Simulation summary

- clean (101) face of TiO2 in the anatase structure, Xe atom (no bond to the surface) of reacted XeF2 (split into Xe (with no bond to the surface) and 2 × F (on Ti)), surface concentration Γ = 0.86 nm⁻²: HSE06 ΔSCF on r2SCAN+rVV10 geometries (remark: its lab check passed, but had no case like this; other products may be lower) EB(Xe 3d5/2) (adsorbate-free surface E_vac = 0, calibrated to one experimental line) 674.77 eV
- gas-phase InCl3 + In(CH3)3 ligand-exchange product complex before dissociation into In(CH3)Cl2 and In(CH3)2Cl, spin multiplicity 1: ωB97X-D3(BJ) distance between the In and Cl atoms that become bonded in the reaction 2.59 angstrom, Mayer bond index of the In-Cl bond that the reaction creates 0.45
- adsorbed Zr monomer on the clean (001) surface of beta-Mo2N: transition-state theory on RPBE with rev-vdW-DF2's prefactor (remark: the same calculation in r2SCAN+rVV10 missed its lab check on barriers) per-path rate constant for hopping in the lowest-barrier direction at 25 °C 21 s⁻¹, per-path rate constant for hopping in the lowest-barrier direction at 100 °C 3200 s⁻¹, per-path rate constant for hopping in the lowest-barrier direction at 250 °C 1e+06 s⁻¹, per-path rate constant for hopping in the lowest-barrier direction at 400 °C 2.4e+07 s⁻¹
- otherwise clean InN(11-20), reaction H2(g) + C2H5* → H* + C2H6(g) (exchange with a surface group; the molecule's H atom bonds to the surface group's C atom, and the rest of the molecule stays on the surface) at a surface In atom, a neighbouring N bears H, 1.40 nm² cell: rev-vdW-DF2//r2SCAN+rVV10 (remark: not checked against measurements) Ea from the adsorbed state 1.44 eV, ETS − E(separated reactants) 1.35 eV, ΔE‡_rev (adsorbed products) 1.81 eV, ΔE‡_overall, largest rise from any state to a subsequent one, desorption step included 1.44 eV
- Si (silicon) (Fd-3m, No. 227), La_i at the 90° Shockley partial, Burgers vector 1/6⟨112⟩, line along ⟨110⟩, glide plane (111), core structure: glide set, with the single-period reconstruction, one defect per 15.4 Å of line: r2SCAN meta-GGA La nearest-neighbour distance at the dislocation core (q = +1) 2.76 angstrom, q_Löwdin(La) at the dislocation core, defect charge q = +1 0.11 e, core-centre distance of the minimum-energy site, charge +1 3.3 angstrom, excess Voronoi volume, in the undecorated dislocation core, of the lowest-energy site for defect charge +1 1.2 %
- reaction [As(C3H3O4)(OH)2](aq) ⇌ [As(C3H2O4)(OH)2]⁻(aq) + H⁺(aq), ligand, in any protonation state: malonate: ωB97M-V/C-PCM//B3LYP-D4 with no outer waters and a literature proton hydration energy (remark: the same calculation in ωB97M-V/SMD missed its lab check) −log Ka at 25 °C 4.7
- 3C-SiC (F-43m), interstitial Mn, charge +2, 5 unpaired electrons, no free-carrier scattering, 1e20 defects/cm³: r2SCAN + T-matrix and Boltzmann transport (remark: this method missed its lab check on dopants that give free carriers; the defect's scattering is probably a little low; leaves out scattering by the defect's spin or reorientation) average inverse relaxation time for phonon-defect scattering at 2 THz 0.38 ns⁻¹, average inverse relaxation time for phonon-defect scattering at 3 THz 2.5 ns⁻¹, average inverse relaxation time for phonon-defect scattering at 4 THz 12 ns⁻¹, average inverse relaxation time for phonon-defect scattering at 6 THz 210 ns⁻¹, average inverse relaxation time for phonon-defect scattering at 8 THz 130 ns⁻¹, average inverse relaxation time for phonon-defect scattering at 12 THz 130 ns⁻¹
- a-In-Zn-O (cation ratio In:Zn = 1:5), H atom (of a hydroxyl; nearest O at 0.976 and 2.27 Å; its O has Zn at 2.01 Å (which has 4 O), Zn at 2.14 Å (4 O), In at 2.49 Å (6 O)) at interstitial H (charge +1; as a hydroxyl; nearest metals Zn at 2.4 Å, Zn at 2.4 Å, Zn at 2.6 Å, Zn at 2.6 Å and In at 2.7 Å): HSE06 on r2SCAN geometries (remark: such values missed their lab check, which had only other elements; a learned potential made the glass) ²H C_Q 0.274 MHz, electric-field-gradient (EFG) asymmetry η 0.02
- arsenic vacancy with 2 added hydrogen atoms near the interface of Al2O3 on Ga-terminated GaAs(001), depth 1.7 Å in GaAs from interface 1, upper cation-terminated GaAs(001)/Al2O3 interface: HSE06 hybrid DFT (remark: one site in one model; one charge is only metastable; this method missed its lab check) -2/-3 CTL relative to the GaAs VBM 1.46 eV
- the reaction PtCl2(CO)2* → PtCl(CO)2* + Cl* on Si-terminated PtSi(011) (axes b < a < c) precovered with 5.7 I per nm², 1.58 nm² cell: harmonic transition-state theory on RPBE//rev-vdW-DF2 (remark: the barrier may be far too high, as the top wasn't joined to the reactant; any barrier to entering the layer is left out; no saddle, as the path falls straight to the products; may be too fast, as any rise to the separated fragments isn't counted) decadic logarithm of the reactive sticking coefficient at 300 °C in the absence of blocking by the layer -23.9
- a-Ga-Zn-O (cation ratio Ga:Zn = 1:1), Zn atom (bonded to 4 O at 1.95 to 2.06 Å), defect-free, melt-quenched sample 6: r2SCAN with semicore states (remark: such values missed their lab check; a learned potential made the glass) C_Q(⁶⁷Zn) 7.9 MHz
- monoclinic zirconia, F interstitial defect neighboring O-site Cl, charge -1, spin 1/2, on the O site with 3 Zr at a mean 2.09 Å, about C1 symmetry, nucleus: Zr with 7 O at 2.05 to 2.28 Å, 5.63 Å from the atom with the most spin: DD-PBE0 on HSE06 geometries (remark: hardly checked against measurements for such a metal; much of the isotropic part may be the PAW potential's error; the isotropic part is numerically unsure by about 3 MHz; the orbital term is left out, and may be large; the isotropic part lacks core polarization) ⁹¹Zr isotropic hyperfine coupling constant -4.45 MHz
- MgZn3Se4 (P-43m), P on Mg's site, an ordered alloy: DD-RSH-CAM (remark: a charge may not be stable) (+3/+2) charge transition level above the VBM 0.92 eV, (+3/+2) charge transition level below the CBM 2.45 eV, (+2/+1) charge transition level above the VBM 1.05 eV, (+2/+1) charge transition level below the CBM 2.32 eV, (−1/−2) charge transition level above the VBM 3.37 eV, (−1/−2) charge transition level below the CBM 0.00 eV
- ordered Sc0.125Al0.875N (Cm, No. 8), Ag interstitial defect, atomically ordered alloy: r2SCAN with HSE06 band edges (remark: a lower state may be missing; a further charge may be stable) lowest stable charge state -1 e
- C (carbon) (Fd-3m, No. 227), substitutional Mo dopant, charge -1, spin 1/2, about D2d symmetry, nucleus: C with 4 C at 1.54 to 1.56 Å, 2.96 Å from the atom with the most spin, mean of 4 alike: r2SCAN on HSE06 geometries (remark: in a test radical the isotropic part was over 25% off the all-electron value) isotropic ¹³C hyperfine coupling constant 2.25 MHz, anisotropic ¹³C HFC A_aniso (A∥ = A_iso + 2A_aniso) 0.76 MHz
- Ge–Si bond cleavage in Ge(SiH3)2(OH)-SiH3 (SiGe cluster model) by OH⁻ and N(CH3)4⁺ in aqueous solution, 3 additional explicit water molecules, 1 M preassociated etchant, associative pathway: LC-ωPBE-D3(BJ)/SMD//B3LYP-D4 (remark: this method missed its lab check; no saddle was found, so a constrained structure stands in for it) free energy of the second transition state (Ge–Si bond breaking) relative to the isolated reactants at 25 °C 95.2 kJ mol⁻¹